Formula & Space group & Functional & Result \\
\hline
CaYCuBr6 & C2 & r2SCAN & ε$_{∞}$ 3.44 \\
CaRuZnH$_{6}$ & F$\bar{4}$3m & PBEsol & ε$_{∞}$ 6.59; lowest zone-center optical phonon frequency 34 cm-1; wavenumber of the highest vibrational mode at the Brillouin zone center with TO–LO splitting 1910 cm-1 \\
Ag2Si2O5 & Pc & r2SCAN & ε$_{∞}$ 3.16; lowest zone-center optical phonon frequency 27 cm-1; wavenumber of the highest vibrational mode at the Brillouin zone center with TO–LO splitting 1255 cm-1 \\
RbMgH$_{3}$ & Pm$\bar{3}$m & r2SCAN & ε$_{∞}$ 3.44; lowest zone-center optical phonon frequency 180 cm-1; wavenumber of the highest vibrational mode at the Brillouin zone center with TO–LO splitting 1155 cm-1 \\
K$_{4}$ZnBeO$_{4}$ & I222 & r2SCAN & ε$_{∞}$ 2.95; lowest zone-center optical phonon frequency 88 cm-1; wavenumber of the highest vibrational mode at the Brillouin zone center with TO–LO splitting 721 cm-1 \\
CuKrI & P4/nmm & r2SCAN & ε$_{∞}$ 3.37 \\